DFT results

According to MACE-MPA-0 (machine-learned potential), rhombohedral RuRh2Pd in R-3m, no. 166 has a shear modulus (Hill average) of 122.9 GPa, a Young's modulus (Hill average) of 316.9 GPa, an elastic constant C11 of 458.6 GPa, an elastic constant C12 of 159.8 GPa, an elastic constant C13 of 137.2 GPa and an elastic constant C33 of 471.0 GPa.